DFT results

WGe2 (Pnma) / r²SCAN, from the Fermi surface / ⟨ω_p⟩: 1.63 eV
RuO₃ (No. 182) / DFT-r2SCAN / V/N: 10 Å³ per atom
Ta₄Ru (No. 87), (231)-oriented surface / DFT-r2SCAN / work function: 4.2 eV
Ca₂Au₇Al₃ (No. 10), (100)-oriented surface / DFT-r2SCAN / specific surface energy: 0.8 J/m²